Calculated properties

crystal	symmetry	system	theory	phonon frequency at 50% of cumulative κ_lat (grain size 100 nm) [1/cm]	phonon frequency at 90% of cumulative κ_lat (grain size 100 nm) [1/cm]
CoFeAlO4	#91	at 600 K	r²SCAN+U	89	213
Ca2Zr7O16	#148	at 600 K	r2SCAN meta-GGA	88	223
calcium dioxide	#15	at 300 K	r2SCAN meta-GGA	170	273
TaNiGa	F-43m	at 600 K	r2SCAN meta-GGA	92	159
CuMnO3	#2	at 600 K	r²SCAN+U	104	289
Zn2VN3	#36	at 600 K	r2SCAN meta-GGA	81	236
cryolite (sodium aluminum hexafluoride)	-	at 300 K	r2SCAN meta-GGA	58	270
HfRuIrGa	#216	at 600 K	r2SCAN meta-GGA	98	174
SrSnSe3	Pnma	at 600 K	r²SCAN+rVV10	49	125
Sc2Se2S	#71	at 300 K	r2SCAN meta-GGA	91	199
MgNiO3	R-3	at 300 K	r²SCAN+U	153	322
Sr2MnN3	P-1	at 600 K	r2SCAN meta-GGA	67	211